According to OFR2, hexagonal Zr6RuCd2 [P-62m] has a mean density of states in a window of roughly ±0.2 eV centred on EF of 1.155 states/eV per atom. At the MACE-MPA-0 (machine-learned potential) level, orthorhombic La3Cd4 [Immm] shows a lowest optical phonon frequency at Γ (imaginary shown as negative) of 30.33 cm⁻¹. According to r2SCAN meta-GGA, orthorhombic CoNi6Cu5 [Immm] has a volume per atom of 10.9 Å³/atom. At the PET-OMat-S (machine-learned potential) level, trigonal MgNi2Zn3Si2 [P3m1] shows a lowest optical phonon frequency at Γ (imaginary shown as negative) of 93.48 cm⁻¹. According to rVV10, triclinic C2H7N3S2 [P-1] has a lowest optical phonon frequency at Γ (imaginary shown as negative) of 60.93 cm⁻¹. At the DFT (PBEsol) level, Ni9AuSn2 [P4/mmm] shows a mean density of states in a window of roughly ±0.4 eV centred on EF of 1.233 states/eV per atom, a spin polarization near the Fermi level of -20.68 % and a largest on-site spin moment of 0.326 Bohr magnetons. At the DFT-LDA level, WSn3S2Se6 [P2/m] shows a mean density of states in a window of roughly ±0.4 eV centred on EF of 0.369 states/eV per atom. At the HSE06 hybrid DFT level, BaAg2GeSe2Te2 [Fmm2] shows a volume per atom of 30.1 Å³/atom. At the r2SCAN meta-GGA level, monoclinic ZrTi2PtSi4 [Pm] shows an E_f of -0.63 eV/atom. According to AM05, tetragonal BaIn6Si2 [P4/mmm] has a mean density of states in a window of roughly ±0.2 eV centred on EF of 0.501 states/eV per atom. According to PET-MAD-S 1.6 (machine-learned potential), orthorhombic ScTa2In3 [Cmmm] has a lowest optical phonon frequency at Γ (imaginary shown as negative) of 93.36 cm⁻¹. According to HISS, tetragonal MnCoP2 [P4/mmm] (at 6 GPa) has a mean density of states in a window of roughly ±0.4 eV centred on EF of 0.352 states/eV per atom. At the DFT (PBEsol) level, tetragonal PtPd5As [P4/mmm] (remark: without LO-TO splitting) shows a highest optical phonon frequency at Γ of 253 cm⁻¹. According to DFT (PBEsol), MnFePt2Ni4 [Pmm2] (+1.6% biaxial strain in the (001) plane, other dimensions held) has a magnetization M of 1.23 μB per atom. At the r2SCAN meta-GGA level, orthorhombic ZrCoSi [Pnma] (+1.5% biaxial strain in the (100) plane) shows a longest center-to-vertex distance in the Co coordination polyhedron of 2.532 Å and an out-of-plane strain normal to (100) of -0.964 %. According to MACE-MPA-0 (machine-learned potential), tetragonal Ag6SnSO8 [I4_1/amd] (-1% biaxial strain in the (110) plane) has a volume per atom of 15.2 Å³/atom. At the DFT (PBEsol) level, monoclinic SrHOBr [C2/m] shows a computed electronic band gap of 4.27 eV. According to optB88-vdW, rhombohedral NbMoN2 [R-3m] (at 12 GPa) has a mean density of states in a window of roughly ±0.2 eV centred on EF of 0.666 states/eV per atom and an average band velocity magnitude at EF of 5.236 10⁵ m/s. According to r2SCAN meta-GGA, HgVF5 [C2/c] has a largest on-site spin moment of 1.840 Bohr magnetons. According to r2SCAN meta-GGA, monoclinic CdFe3N4 [Pc] has a mean density of states in a window of roughly ±0.4 eV centred on EF of 0.535 states/eV per atom. At the DFT (PBEsol) level, trigonal Hf3MnCo2 [P-3m1] shows a magnetization M of 0.20 μB per atom. At the HISS level, tetragonal Au5Zn4Ge [P4/mmm] (at 16 GPa) shows a computed electronic band gap of 0.00 eV. According to DD-r²SCANH, monoclinic MgGeTl2In2O8 [Cm] has a computed direct gap Eg,dir of 2.237 eV. At the DFT (PBEsol) level, tetragonal Ir5CuAl4 [P4/mmm] shows a mean density of states in a window of roughly ±0.2 eV centred on EF of 0.282 states/eV per atom.